* WMo in Cmmm, neutral Mo vacancy, Mo-rich: r²SCAN unrelaxed E$_{form}$ 3.43 eV, variation of the total magnetic moment 0.0 μ_B